DFT results

HSE06 gives a neutral O-site vacancy (V_{O}) (site 1 of 6) in ScZn3GaO6 (scandium zinc gallium oxide) (R3m) (periodic cell with 33 atoms) a mean outward shift of the defect site's first shell of neighbours of -0.116 Å and a largest shift of a host atom of 0.117 Å. r2SCAN predicts that a neutral Si-site vacancy (V_{Si}) (site 5 of 5) in GeSi11 (P31m) (periodic cell with 36 atoms) has a mean outward shift of the defect site's first shell of neighbours of -0.087 Å and a largest shift of a host atom of 0.314 Å. r2SCAN gives a neutral S-on-Pt antisite in PtSbS (P213) (24-atom cell) a mean outward shift of the defect site's first shell of neighbours of 0.161 Å and a largest shift of a host atom of 0.171 Å. r2SCAN gives a neutral Si-site vacancy (V_{Si}) (site 4 of 4) in Ge3Si4 (R-3m) (periodic cell with 42 atoms) a mean outward shift of the defect site's first shell of neighbours of -0.313 Å and a largest shift of a host atom of 0.464 Å. r2SCAN predicts that a neutral Zn-site vacancy (V_{Zn}) (site 1 of 3) in Hg2Zn5Te7 (mercury zinc telluride) (I-4m2) (periodic cell with 28 atoms) has a mean outward shift of the defect site's first shell of neighbours of -0.144 Å and a largest shift of a host atom of 0.191 Å. r2SCAN predicts that neutral Al on the Yb site (Al_{Yb}) in YbAl2Ge2 (ytterbium aluminum germanide) (P-3m1) (periodic cell with 30 atoms) has a mean outward shift of the defect site's first shell of neighbours of -0.100 Å and a largest shift of a host atom of 0.101 Å. r2SCAN gives a neutral Ni-site vacancy (V_{Ni}) (next to 6 Fe and 6 Ni) in intermetallic Fe2Ni7 (P-31m) (periodic cell with 27 atoms) a mean outward shift of the defect site's first shell of neighbours of -0.030 Å and a largest shift of a host atom of 0.030 Å. PBEsol gives a neutral Ni-on-U antisite in UNi2Al3 (Cmmm) (36-atom cell) a mean outward shift of the defect site's first shell of neighbours of -0.003 Å and a largest shift of a host atom of 0.088 Å.